Calculated properties

ordered Zr$_{2}$Zn$_{0.5}$Cd$_{0.5}$C (P-6m2) by r²SCAN -> N(E) within ~0.2 eV of E$_{F}$ 0.635 states/eV per atom
Ta$_{5}$Sn (Cmmm) by GGA-PBEsol -> softest optical mode frequency at q = 0 (negative if unstable) 65.11 1/cm
W2Mo5Co (Pmmm) by HISS -> cell volume per atom 15.0 Å^3/atom
Ba2Au3Al4As (P-4m2) by r²SCAN -> enthalpy of formation -0.66 eV/atom
MgCd$_{2}$Zn$_{4}$Te$_{7}$ (R3m), at 1 GPa by r²SCAN -> cell volume per atom 30.5 Å^3/atom
ZrMnPd$_{6}$ (P4/mmm) by OFR2 -> N(E) within ~0.2 eV of E$_{F}$ 0.584 states/eV per atom, electron spin polarization in an energy window around E$_{F}$ -0.40 %, maximum site-projected spin moment 4.022 Bohr magnetons
VNiSi (P-62m) by HSE (remark: not the ground state) -> net spin moment 0.57 μ_B/atom
ordered Na$_{2}$Li$_{2}$Hf$_{0.5}$Zr$_{0.5}$O$_{4}$ (P-1) by r²SCAN (remark: doubtful) -> orientationally averaged effective hole mass (harmonic average) 1.462 m₀
TiTaCo$_{4}$Ir$_{2}$ (Pmm2) by r²SCAN (remark: doubtful) -> enthalpy of formation -0.35 eV/atom
Zr$_{4}$AgIn$_{3}$ (P4/mmm) by GGA-PBEsol (remark: without LO-TO splitting) -> highest Γ-point phonon frequency 195 1/cm
C10H8N2 (P21/c) by HSE06+D3 -> calculated band gap 4.22 eV
paramelaconite (Cu$_{4}$O$_{3}$), +1.5% strain along [100], no Poisson relaxation by r²SCAN -> ⟨d$_{NN}$⟩ 1.865 angstrom, shortest bond length from Cu to its first coordination sphere 1.830 angstrom, largest Cu–ligand distance in the first coordination shell 1.995 angstrom